Simulation summary

(10-10) intermetallic Mg3Y3CuZn2 surface in P-62m, #189, 19.2 Å thick film; AM05; density of states within about 0.2 eV of the Fermi energy: 1.035 states/eV per atom